At the r2SCAN molecular dynamics level, the recoil ejection of HfF5 from the surface of rearranged form of amorphous HfO2 with F, then modified (added HF: 1.7 per nm²) (E_kick = 10.25 eV away from the surface along its normal, on HfF5 as a whole incl. bridging ligands, single run, 1 Hf-O and 4 F-Hf anchoring bonds, Hf 1.84 Å below the topmost atom, 1.19 nm² cell, 0 K, fragment tracked as kicked atoms with attached ligands, dissociated ones removed) (remark: may be off, as the trajectory didn't conserve energy well; a learned potential made the glass) shows a normal kinetic energy of the departing fragment at 20.8 fs of 8.00 eV, a normal kinetic energy of the departing fragment at 43.3 fs of 5.28 eV, a normal kinetic energy of the departing fragment at 71.8 fs of 3.64 eV, a normal kinetic energy of the departing fragment at 103.3 fs of 3.20 eV, a normal kinetic energy of the departing fragment at 140.8 fs of 2.33 eV and a normal kinetic energy of the departing fragment at 184.3 fs of 1.56 eV.